First-principles data

crystal	case	theory	remark	result
clean α-Al2O3(0001) surface	surface O atom (bonded to 3 Al, and to C of the adsorbate; level with the adsorbate-free surface's top heavy atom) beside intact adsorbed C2H2, areal coverage of 0.73 per square nanometer	PBEsol ΔSCF on r2SCAN+rVV10 geometries	-	core-level O 1s binding energy (from the vacuum level of the adsorbate-free surface, calibrated to one measured line) 537.19 eV; core-level O 1s binding-energy shift (relative to the substrate's own line) 1.72 eV
hydroxylated monoclinic HfO2 (001) facet with 7.6 μ-OH groups per nm²	surface O atom (bonded to H and 2 Hf, and to Al of the adsorbate; 0.1 Å above the adsorbate-free surface's top heavy atom) beside the adsorbed product of the step O-H* + AlMe2Cl → O-AlMeCl* + CH4, areal coverage of 0.95 per square nanometer	r2SCAN ΔSCF on r2SCAN+rVV10 geometries	its lab check passed, but had no case like this; the product may have lower forms	core-level O 1s binding energy (from the vacuum level of the adsorbate-free surface, calibrated to one measured line) 537.37 eV; core-level O 1s binding-energy shift (relative to the substrate's own line) 2.07 eV; initial-state part of the O 1s shift (relative to the substrate's own line) 0.87 eV; final-state (screening) part of the O 1s shift (relative to the substrate's own line) 1.20 eV
hydroxylated hexagonal La2O3(0001) (10.0 OH/nm²)	surface O atom (bonded to H and 2 La, and to Zr of the adsorbate; donating an H bond to O; level with the adsorbate-free surface's top heavy atom; one of 2 alike) beside the adsorbed product of the step O-H* + ZrCl4 → O-ZrCl3* + HCl, areal coverage of 0.83 per square nanometer	HSE06 ΔSCF on r2SCAN+rVV10 geometries	its lab check passed, but had no case like this; one of several forms of this termination; the surface is metastable, as it has a lower form; the product may have lower forms; a little less sure, as it converged slowly	core-level O 1s binding energy (from the vacuum level of the adsorbate-free surface, calibrated to one measured line) 534.63 eV
Ge(100)(2×1) with 0.5 ML OH and 0.5 ML H paired on each dimer, with OH confined to one side of the row	surface O atom (bonded to Ge, and to Ga of the adsorbate; level with the adsorbate-free surface's top heavy atom) beside the adsorbed product of the step O-H* + GaMe3 → O-GaMe2* + CH4, areal coverage of 0.78 per square nanometer	HSE06 ΔSCF on r2SCAN+rVV10 geometries	its lab check passed, but had no case like this; the product may have lower forms	core-level O 1s binding energy (from the vacuum level of the adsorbate-free surface, calibrated to one measured line) 534.19 eV
clean m-ZrO2(-111)	surface O atom (bonded to 3 Zr, and to W of the adsorbate; 0.3 Å below the adsorbate-free surface's top heavy atom) beside intact adsorbed WF6, areal coverage of 0.75 per square nanometer	HSE06 ΔSCF on r2SCAN+rVV10 geometries	its lab check passed, but had no case like this; at best metastable, as a reacted form is lower	core-level O 1s binding energy (from the vacuum level of the adsorbate-free surface, calibrated to one measured line) 537.03 eV; core-level O 1s binding-energy shift (relative to the substrate's own line) 1.85 eV
SiO2(101) (α-cristobalite, single SiOH: 4.9 nm⁻²)	O atom (in a molecule with no bond to the surface; bonded to H and Si; accepting 2 H bonds from O, donating an H bond to O) of intact adsorbed SiMe3(OH), areal coverage of 0.61 per square nanometer	PBEsol ΔSCF on r2SCAN+rVV10 geometries	its lab check passed, but had no case like this	core-level O 1s binding energy (from the vacuum level of the adsorbate-free surface, calibrated to one measured line) 538.06 eV; core-level O 1s binding-energy shift (relative to the substrate's own line) 0.12 eV
clean (100) surface of TiN	O atom (in CO; bonded to C) of the adsorbed product of the step W(CO)6 → W(CO)5* + CO*, areal coverage of 0.86 per square nanometer	RPBE ΔSCF on r2SCAN+rVV10 geometries	its lab check passed, but had no case like this; the program warned about the relaxation's electronic state; the product may have lower forms	core-level O 1s binding energy (from the Fermi level, calibrated to one measured line) 533.11 eV
Ir(111), with a quarter layer of O in fcc hollows (2×2)	surface O atom (bonded to Ir, and to Ti of the adsorbate; 0.8 Å above the adsorbate-free surface's top heavy atom) beside reacted TiBr4 (split into Br3Ti (on Ir and O) and Br (on Ir)), coverage 0.98 per nm²	r2SCAN ΔSCF on r2SCAN+rVV10 geometries	its lab check passed, but had no case like this; other products may be lower	core-level O 1s binding energy (from the Fermi level, calibrated to one measured line) 529.21 eV
bare (101) surface of anatase TiO2	surface O atom (bonded to 2 Ti, and to Ga of the adsorbate; level with the adsorbate-free surface's top heavy atom) beside intact adsorbed GaEt3, areal coverage of 0.86 per square nanometer	HSE06 ΔSCF on r2SCAN+rVV10 geometries	its lab check passed, but had no case like this	core-level O 1s binding energy (from the vacuum level of the adsorbate-free surface, calibrated to one measured line) 535.75 eV; core-level O 1s binding-energy shift (relative to the substrate's own line) 0.11 eV
fluorinated hexagonal (wurtzite) ZnO(10-10) with a surface F density of 11.9 nm⁻²	O atom (bonded to Mo, and to Zn of the surface; one of 2 alike) of intact adsorbed MoO2Cl2, areal coverage of 0.75 per square nanometer	PBEsol ΔSCF on r2SCAN+rVV10 geometries	its lab check passed, but had no case like this; the surface is metastable, as it has a lower form; partly dissociated, with a bond stretched by over 18%; at best metastable, as a reacted form is lower; a bond of the surface opens	core-level O 1s binding energy (from the vacuum level of the adsorbate-free surface, calibrated to one measured line) 537.47 eV; core-level O 1s binding-energy shift (relative to the substrate's own line) 0.28 eV
hydroxylated bixbyite In2O3(111), with 3.4 bridging OH per nm²	surface O atom (bonded to 3 In, and to In of the adsorbate; 0.4 Å below the adsorbate-free surface's top heavy atom) beside the adsorbed product of the step O-H* + InMe3 → O-InMe2* + CH4, coverage 0.56 per nm²	HSE06 ΔSCF on r2SCAN+rVV10 geometries	its lab check passed, but had no case like this; the product may have lower forms	core-level O 1s binding energy (from the vacuum level of the adsorbate-free surface, calibrated to one measured line) 533.96 eV; core-level O 1s binding-energy shift (relative to the substrate's own line) 0.13 eV
am-InGaZnO4 with a surface OH concentration of 6.9 per nm²	O atom (in C4H13N2OTi; bonded to H and Ti; donating an H bond to O) of the adsorbed product of the step O-Ti(NMe2)3* + H2O → O-Ti(NMe2)2(OH)* + HNMe2 (earlier: Ti(NMe2)4 binds at O-H and loses NMe2 as HNMe2), areal coverage of 0.86 per square nanometer	r2SCAN ΔSCF on r2SCAN+rVV10 geometries	its lab check passed, but had no case like this; one small patch, and a learned potential made the glass; the surface is metastable, as it has a lower form; the product may have lower forms	core-level O 1s binding energy (from the vacuum level of the adsorbate-free surface, calibrated to one measured line) 535.45 eV; core-level O 1s binding-energy shift (relative to the substrate's own line) 0.90 eV; initial-state part of the O 1s shift (relative to the substrate's own line) -0.01 eV; final-state (screening) part of the O 1s shift (relative to the substrate's own line) 0.91 eV